Calculated properties

When the (100) surface of Cd2SbAs3 in C2 is calculated with r2SCAN+rVV10, the surface energy γ is 0.7 J m⁻².
When Mg₄Mn₆NiO₃₀Pt₄Sr₅ in C2/m is calculated with r2SCAN (remark: the magnetic order is undecided), the largest atom-resolved magnetic moment is 2.60 Bohr magnetons, the magnetisation μ0M is 0.07 T and the ferromagnetic stabilization energy relative to the lowest competing magnetic order is 0.0 meV per magnetic atom.
We ran Boltzmann equation in r2SCAN+rVV10, with W's mass set to 96 on ordered W₀.₅Mo₀.₅S₂ in P6̄m2 (temperature: 300, mass of: W, mass: 96.0) and found that its average lattice thermal conductivity at room temperature (BTE, r2SCAN) with the atomic mass of one element changed is 79.32 W/(m·K), its lattice thermal conductivity along the most conductive direction at room temperature (BTE, r2SCAN, atomic mass of one element changed) is 117.41 W/(m·K), its r2SCAN BTE phonon thermal conductivity κph in the direction of poorest heat conduction at room temperature, with one element assigned a different mass is 3.16 W/(m·K), its κL,max/κL,min at room temperature (r²SCAN, BTE, mass of one element modified) is 37.17, its κ_lat (avg., isotopically pure, 300 K, r2SCAN-BTE, mass of one element modified) is 88.38 W/(m·K) and its mean relative phonon linewidth at room temperature (BTE, r2SCAN, one element's mass changed) is 0.18 %.
When CuGdO₂ in R3̄m is calculated with r2SCAN+U, the rigidity modulus is 32 GPa and the E-modulus is 89 GPa.
In the lab, AgF (NaCl type, Fm-3m) shows a formation enthalpy of -48.5 kcal/mol (298 K). We ran r2SCAN+rVV10 on AgF in Pm-3m and found that its E_f is -1.2 eV per atom.
We ran r2SCAN on Ca₇Ge₆La₂O₃₄Pb₆Si₃ in P6̄ (temperature: 300) and found that its κ_lat along the highest-conductivity axis (T = 300 K, r²SCAN) is 1.25 W/(m·K), its directionally averaged lattice thermal conductivity κl at room temperature for a monoisotopic composition (Peierls–Boltzmann equation, r2SCAN) is 1.07 W/(m·K), its 4ph scattering rate Γ_4ph normalised by the total rate for heat-carrying modes at room temperature (BTE with r2SCAN force constants) is 15.3 %, its Λ50 at room temperature (phonon BTE, r2SCAN) is 37.8 nm, its lattice contribution to the thermal conductivity along a at room temperature (Boltzmann transport, r2SCAN functional) is 0.97 W/(m·K) and its b-axis κl at room temperature obtained by solving the BTE with the r²SCAN functional is 0.97 W/(m·K).
Measurements on NaBrO3 (P213) find a density of 3.339 g/cm³ (cubic, single crystal, 298 K). When NaBrO3 in P213 is calculated with r2SCAN+rVV10, the density is 3.47 g/cm^3 and the cohesive energy is 2.89 eV per atom.
We ran r2SCAN+U on FLiO₂V₂ in P3̄m1 and found that its largest atom-resolved magnetic moment is 2.11 Bohr magnetons, its magnetisation μ0M is 0.00 T and its ferromagnetic stabilization energy relative to the lowest competing magnetic order is -59 meV per magnetic atom.
When F₆MoTl₃ in P2₁/c is calculated with r2SCAN+U, the rigidity modulus is 7 GPa and the E-modulus is 20 GPa.
When Al₂GeMnO₆ in R3 is calculated with r2SCAN+U, the density is 4.93 g/cm^3 and the decomposition energy ΔEd (compound minus competing phases) is 68 meV per atom.
We ran r2SCAN on In₅NiPd₄ in P4/mmm and found that its spectral bandwidth of optical hyperbolicity is 0.00 eV, its chroma C* is 1, its color coordinate L* is 73, its red–green coordinate a* is 0.00, its b* value is 1 and its minimum plasma energy over polarizations is 7.10 eV.
As measured, GaN (F-43m) has a static permittivity of 9.3 (zincblende). When zinc-blende GaN in F4̄3m is calculated with r2SCAN, the static dielectric constant κ is 10.